Formula, Case, Method, Remark, "ε(0/-2) − E_VBM, a-Si₃N₄ [eV]"
arsenic substituting for a threefold-coordinated silicon atom bonded to three nitrogen atoms close to the interface of SiO₂ on Si₃N₄, 2.0 Å from interface 1 on the amorphous Si₃N₄ side, DFT-HSE06, one site in one model; the glass itself may hold the carrier; the defect moves or rebonds away from this site; this method missed its lab check, 3.85